compound  system  theory  remark  energetically favoured charge state with EF at the top of the Si0.25Ge0.75 valence band [e]  charge state with the lowest formation energy for EF at the CBM of Si0.25Ge0.75 [e]
Ge dangling bond (backed by two Ge and one Si) with N in place of the Ge near the interface of SiO2 on relaxed Si0.25Ge0.75(001)  0.5 Å into the Si0.25Ge0.75 from interface 2  HSE06  one site in one model; shallow levels aren't counted  0.00  -2